crystal, symmetry, system, method, remark, electron effective mass m* [m₀]
La₄SeS₃O₄, Cm, at 6 GPa, LAK, doubtful, 0.59
barium nickelate, P6₃mc, -1% biaxial strain in the (10-10) plane, DFT-PBEsol, doubtful, 1.26
Cs₃Rb₂CuBiSb, R3m, at 4 GPa, GLLB-SC, -, 0.52
C₂₆H₁₆O₂, P2₁/c, +2% biaxial strain in the (010) plane, rVV10, -, 1.70
HgCd4S5, I-4, -, DFT-r2SCAN, -, 0.13
K₂MnS₂, Ibam, +1.5% uniaxial strain along [100], DFT-PBEsol, -, 3.83
C₁₁H₁₂FIN₄O₃, P1, at 1 GPa, rVV10, -, 1.83
SnSi₄O₉, C2, at 4.5 GPa, r²SCAN+rVV10, doubtful, 1.38